First-principles data

At the r²SCAN+SOC level, indium at the scandium position in ScCoBN [P4/nmm, no. 129] (1 in 8) shows a density of states within about 0.4 eV of the Fermi level of 0.300 states/eV per atom.

According to PBEsol, the neutral sulfur vacancy (next to 1 Cu, 2 Ni and 1 S) in Ni₃CuS₈ [R3̄, no. 148] (24-atom cell) has a density of states within about 0.4 eV of the Fermi level of 0.631 states/eV per atom, a spin polarisation near the Fermi level of -1.79 %, a net spin moment of the cell of 0.705 μB and a largest spin moment on one atom of 0.377 μB.

At the r²SCAN level, NiCo₂Te₄ [I4₁/amd, no. 141] shows a density of states within about 0.4 eV of the Fermi level of 0.419 states/eV per atom.

According to BEEF-vdW, MgPt₂AlGa [Fmm2, no. 42] has a density of states within about 0.4 eV of the Fermi level of 0.380 states/eV per atom.